* Yb2O2CN2 (P-3m1): DFT (r2SCAN) (remark: the magnetic order is undecided) max. atomic moment 0.93 Bohr magnetons, saturation magnetic polarisation Js 0.25 T, magnetic energy difference ΔE = E_other − EFM (lowest-energy other order) 0.0 meV per magnetic atom
* V2CuS4 (Fd-3m): DFT (r2SCAN) max. atomic moment 1.47 Bohr magnetons, saturation magnetic polarisation Js 0.29 T, magnitude of the spin polarization at the Fermi level 99 %, magnetic energy difference ΔE = E_other − EFM (lowest-energy other order) 13 meV per magnetic atom